CsBr2 in C2/m by WC → computed band gap 2.04 eV
Au in R-3m by HSE12s (remark: doubtful: it includes the strain energy of another functional's geometry) → energy relative to fcc 13.50 meV per atom